Computed values

Task: estimate the optB88-vdW result for NbP in P-6m2.
Answer: cell volume per atom 16.4 A^3/atom